Computed values

| Formula | Space group | System | Theory | Remark | Formation energy [eV/atom] |
|---|---|---|---|---|---|
| YNbO4 | Cmmm, orthorhombic | - | DFT-PBEsol | - | -3.11 |
| calcite-type VBO3 | R-3c, rhombohedral | FM spin arrangement | AM05 | doubtful: it includes the strain energy of another functional's geometry | -2.36 |